hexagonal boron nitride, C$_{B}$-Mg$_{B}$ pair, at the measured lattice, charge +1, spin 1/2, about C1 symmetry, nucleus: N with 3 B at 1.44 to 1.45 Å, 2.41 Å from the atom with the most spin by HSE => smallest-magnitude principal value of the ¹⁴N hyperfine tensor 4.54 MHz, intermediate-magnitude principal value of the ¹⁴N hyperfine tensor 4.72 MHz, largest-magnitude principal value of the ¹⁴N hyperfine tensor 11.3 MHz, part of the ¹⁴N hyperfine constant a$_{iso}$ due to core-electron spin polarization -2.03 MHz
wurtzite aluminum nitride, Ge$_{Al}$-Vac$_{Al}$ pair, charge -1, spin 1/2, about Cs symmetry, nucleus: N with 3 Al at 1.87 Å, with the most spin by HSE => smallest-magnitude principal value of the ¹⁴N hyperfine tensor -8.17 MHz, intermediate-magnitude principal value of the ¹⁴N hyperfine tensor -8.20 MHz, largest-magnitude principal value of the ¹⁴N hyperfine tensor 101 MHz, part of the ¹⁴N hyperfine constant a$_{iso}$ due to core-electron spin polarization -36.2 MHz
wurtzite gallium nitride, Au$_{Ga}$, charge -1, spin 1/2, about C3v symmetry, nucleus: N with 4 Ga at 1.96 Å, 3.2 Å from the atom with the most spin by HSE => smallest-magnitude principal value of the ¹⁴N hyperfine tensor 7.71 MHz, intermediate-magnitude principal value of the ¹⁴N hyperfine tensor 7.71 MHz, largest-magnitude principal value of the ¹⁴N hyperfine tensor 10.0 MHz, part of the ¹⁴N hyperfine constant a$_{iso}$ due to core-electron spin polarization -0.53 MHz
zircon (ZrSiO$_4$), N$_{O}$-N$_{O}$ pair, charge +1, spin 1/2, about C1 symmetry, nucleus: N with 1 N at 1.36 Å, 1 Si at 1.77 Å and 2 Zr at 2.25 to 2.43 Å, part of the defect, 1.36 Å from the atom with the most spin by HSE (remark: a lower, rearranged state exists) => smallest-magnitude principal value of the ¹⁴N hyperfine tensor 0.16 MHz, intermediate-magnitude principal value of the ¹⁴N hyperfine tensor -0.47 MHz, largest-magnitude principal value of the ¹⁴N hyperfine tensor 38.4 MHz, part of the ¹⁴N hyperfine constant a$_{iso}$ due to core-electron spin polarization -11.9 MHz
β-silicon nitride, Hf$_{Si}$-O$_{N}$ pair, charge 0, spin 1/2, on the N site with 3 Si at a mean 1.73 Å, about Cs symmetry, nucleus: N with 3 Si at 1.73 to 1.75 Å, 3.21 Å from the atom with the most spin by HSE (remark: this charge is never the stable one) => smallest-magnitude principal value of the ¹⁴N hyperfine tensor 18.7 MHz, intermediate-magnitude principal value of the ¹⁴N hyperfine tensor 18.9 MHz, largest-magnitude principal value of the ¹⁴N hyperfine tensor 22.4 MHz, part of the ¹⁴N hyperfine constant a$_{iso}$ due to core-electron spin polarization -0.60 MHz